Calculated properties

orthorhombic PbCO₃ (Pmmn)
functional: rev-vdW-DF2
energy of formation: -1.45 eV/atom
measured: PbCO3 (orthorhombic, Pnma): formation enthalpy -699.1 kJ/mol (298 K)